[DFT (r2SCAN)] Dy2NiCu2Si5 in P4mm, H_i (remark: 4f moments left out): binding energy of a single interstitial H atom = -0.58 eV, volume occupied by a single inserted H atom = 3.1 Å³, Δμ_tot of the cell upon incorporation of a single H atom = 0.00 μ_B
[DFT (r2SCAN)] Tb2MgNi2 in P4/mbm, H_i (remark: 4f moments left out): binding energy of a single interstitial H atom = 0.60 eV, volume occupied by a single inserted H atom = -1.2 Å³, Δμ_tot of the cell upon incorporation of a single H atom = 0.00 μ_B
[DFT (r2SCAN)] MgHf2ZrN4 in I4/mmm, H_i: binding energy of a single interstitial H atom = -1.54 eV, volume occupied by a single inserted H atom = 3.6 Å³, Δμ_tot of the cell upon incorporation of a single H atom = 0.00 μ_B
[DFT (r2SCAN)] DyNi2B2 in C2/c, H_i (remark: 4f moments left out): binding energy of a single interstitial H atom = -0.20 eV, volume occupied by a single inserted H atom = 2.0 Å³, Δμ_tot of the cell upon incorporation of a single H atom = 0.00 μ_B
[BEEF-vdW] CaLaPd6 in P4/mmm, H_i: binding energy of a single interstitial H atom = 0.20 eV, volume occupied by a single inserted H atom = 3.5 Å³, Δμ_tot of the cell upon incorporation of a single H atom = 0.00 μ_B
[DFT (r2SCAN)] BaAl2 in P4/nmm, interstitial H: binding energy of a single interstitial H atom = 0.34 eV, volume occupied by a single inserted H atom = 1.1 Å³, Δμ_tot of the cell upon incorporation of a single H atom = 0.00 μ_B
[DFT (r2SCAN)] Ca3PrPd4 in P4/mmm, H_i (remark: 4f moments left out): binding energy of a single interstitial H atom = 0.47 eV, volume occupied by a single inserted H atom = 1.7 Å³, Δμ_tot of the cell upon incorporation of a single H atom = 0.00 μ_B
[DFT (r2SCAN)] Dy3Ni19B10 in C2/m, H_i (remark: 4f moments left out): binding energy of a single interstitial H atom = -0.17 eV, volume occupied by a single inserted H atom = 2.5 Å³, Δμ_tot of the cell upon incorporation of a single H atom = 0.00 μ_B